[r2SCAN+rVV10] freestanding (100)-oriented film of GeO₂ in the α-PbO₂ structure (Pbcn, 6 cation layers thick), planes indexed using lattice constants 4.3, 5.3, 4.8 Å, after adsorption of 3 H₂O on each face of the 25 Å² cell (remark: not checked against measurements): energy with respect to bulk rutile (P42/mnm) and gas-phase H₂O at 0 K = -83.2 meV per cation, E_rel of the parent bulk (ref. bulk rutile, P42/mnm) = 99.7 meV per cation